Computed values

Ga2ScN3 in #186 was studied in r²SCAN+D3(BJ)-ATM, where its calculated widest DOS gap near the Fermi level E_F equals 2.681 eV and its calculated energy of the lowest unoccupied state relative to the highest occupied state equals 2.681 eV.

InGa2N3 in #156 was studied in TASK, where its calculated widest DOS gap near the Fermi level E_F equals 1.100 eV and its calculated energy of the lowest unoccupied state relative to the highest occupied state equals 1.100 eV.